formula, space group, case, measured, method, remark, result
tantalum phosphide, "I41md, no. 109", -3% uniaxial strain along [100], -, DFT (PBEsol), -, strain energy per atom 12.18 meV/atom; uniaxial normal stress (compression negative) -7.981 GPa
Cu2Sb-type dimanganese antimonide, -, "+3% uniaxial strain along [001], other dimensions held", -, DFT (PBE), -, ⟨d_NN⟩ 2.698 Å; minimum first-shell distance around Sb 2.765 Å; d_max from Sb to its first coordination shell 2.849 Å
VTaO2Se2, Cmmm, -, -, r2SCAN meta-GGA, doubtful: it includes the strain energy of another functional's geometry, E_f -1.70 eV per atom
AlN, Fm-3m, -2% biaxial strain in the (001) plane, "unstrained AlN (phase not stated): band gap 6.28 eV (5 K, direct, optical absorption)", GW (G0W0 from LDA), -, calculated E_g 5.81 eV